First-principles data

Task: estimate the DFT (PBEsol) result for Sr2ZrTiO6 [Fm-3m].
Answer: density 5.275 g/cm³, mean distance to the nearest neighbour 2.137 Å, lattice constant a 8.024 Å and mean distance from Sr to its 12 nearest neighbours 2.838 Å

Q: What does HSE06 hybrid DFT give for ordered Mg0.5Cd0.5Se [P-4m2]?
A: The density is 4.426 g/cm³, the mean distance to the nearest neighbour is 2.600 Å, the mean distance from Cd to its 4 nearest neighbours is 2.656 Å and the mean distance from Mg to its 4 nearest neighbours is 2.582 Å.

Task: estimate the r2SCAN meta-GGA result for Ba3Sr3Bi2SbCl3 [Cm].
Answer: density 4.777 g/cm³, mean distance to the nearest neighbour 3.298 Å, lattice constant a 8.539 Å, lattice constant b 14.81 Å, lattice constant c 7.795 Å and β of the conventional cell 111.4 °

Task: estimate the r2SCAN meta-GGA result for InHf2Zr3N4 [C2/m].
Answer: density 9.146 g/cm³, mean distance to the nearest neighbour 2.243 Å, lattice constant b 3.276 Å, lattice constant c 6.596 Å, β of the conventional cell 104.1 ° and mean distance from Zr to its 3 nearest neighbours 2.308 Å

Task: estimate the HSE06+D3 result for B2TeSeS2 [P-1].
Answer: density 3.061 g/cm³, mean distance to the nearest neighbour 1.883 Å, lattice constant a 6.124 Å, lattice constant b 7.035 Å, lattice constant c 8.537 Å and mean distance from Se to its nearest neighbour 1.913 Å

Q: What does r2SCAN meta-GGA give for SnPbSi4CGe5 [R3]?
A: The density is 5.260 g/cm³, the mean distance to the nearest neighbour is 2.262 Å, the lattice constant a is 6.737 Å, the lattice constant c is 19.60 Å, the mean distance from Sn to its 4 nearest neighbours is 2.518 Å and the mean distance from Pb to its 4 nearest neighbours is 2.590 Å.

Task: estimate the r2SCAN meta-GGA result for W3IrPtAl3 [P3].
Answer: density 13.98 g/cm³, mean distance to the nearest neighbour 2.515 Å, lattice constant a 6.976 Å, lattice constant c 8.624 Å and mean distance from W to its 12 nearest neighbours 2.828 Å

Q: What does HSE06 hybrid DFT give for SrCaMg4As2P2 [Cmmm]?
A: The density is 3.171 g/cm³, the mean distance to the nearest neighbour is 2.751 Å, the lattice constant a is 5.861 Å, the lattice constant b is 13.21 Å, the lattice constant c is 5.908 Å and the mean distance from Sr to its 8 nearest neighbours is 3.413 Å.

Q: What does r2SCAN meta-GGA give for In7Ag [P-6m2]?
A: The density is 7.529 g/cm³, the mean distance to the nearest neighbour is 3.235 Å, the mean distance from Ag to its 12 nearest neighbours is 3.269 Å and the mean distance from In to its 12 nearest neighbours is 3.292 Å.

Q: What does HSE06 hybrid DFT give for Cs3TlCd2Ti2O8 [P-4]?
A: The density is 5.453 g/cm³, the mean distance to the nearest neighbour is 2.159 Å, the lattice constant a is 6.136 Å, the lattice constant c is 8.505 Å, the mean distance from Cs to its 4 nearest neighbours is 3.057 Å and the mean distance from Tl to its 4 nearest neighbours is 2.869 Å.

Q: What does r2SCAN meta-GGA give for CuAg3Hg2Sn2S4Se4 [P1]?
A: The density is 5.996 g/cm³, the mean distance to the nearest neighbour is 2.460 Å, the lattice constant a is 7.333 Å, the lattice constant b is 7.351 Å, the lattice constant c is 8.088 Å and the mean distance from Cu to its 4 nearest neighbours is 2.387 Å.

Q: What does HSE06 hybrid DFT give for Cu4Zn2Si2TeSe7 [P1]?
A: The density is 5.249 g/cm³, the mean distance to the nearest neighbour is 2.361 Å, the lattice constant a is 6.852 Å, the lattice constant b is 6.855 Å, the lattice constant c is 7.996 Å and the mean distance from Te to its 4 nearest neighbours is 2.559 Å.